- monoclinic In₃SiCN₃ (#6): BLYP electron effective mass 0.14 mₑ
- Sr2ScTaO6 (R-3): DFT (PBEsol) electron effective mass 0.74 mₑ
- cubic KLiGeCl₆ (#216): mTASK electron effective mass 0.68 mₑ
- trigonal RbScSbH (#156): DFT (PBEsol) (remark: doubtful) electron effective mass 2.40 mₑ
- rhombohedral BaS₂O₆ (#146): rVV10 electron effective mass 1.16 mₑ
- hexagonal Ca₂SrBr₆ (#189): LAK electron effective mass 0.58 mₑ
- monoclinic CaSnBr₄ (#12): OFR2 electron effective mass 0.59 mₑ
- Ba2ZnH6 (P-3m1): TM electron effective mass 0.38 mₑ
- monoclinic Ba₆SeSTe₄ (#12): optB88-vdW (remark: doubtful) electron effective mass 0.39 mₑ
- orthorhombic ScIn₃O₆ (#31): DFT (PBEsol) electron effective mass 0.21 mₑ
- RbTaO3 (R-3): revTPSS electron effective mass 4.88 mₑ
- tetragonal CdZn₂S₃ (#119), (001) biaxial strain, ε = +0.75%: DFT-LDA electron effective mass 0.14 mₑ